According to LAK on r2SCAN geometries, an In atom (neighbours O at 2.03, 2.03, 2.09 and 2.41 Å; nearest metal In at 2.83 Å; 3.02 Å from the defect) at an O vacancy holding one H (charge 0; as H on metal; the missing O was bonded to 1 In, 1 Ga and 1 Zn; nearest metals Zn at 1.4 Å, Ga at 2.0 Å, In at 3.0 Å, In at 3.2 Å and Ga at 3.3 Å) in InGaZnO4 quenched into the amorphous state at 270 K ps⁻¹ (remark: a learned potential made the glass; it may ionize in a larger cell; this form is never the stable one in HSE06) has a s-like net spin within the atom's PAW radius of 0.044 electrons, a p-projected spin density integrated over the atomic PAW sphere of 0.049 electrons and a local d spin magnetization in the PAW sphere of 0.012 electrons.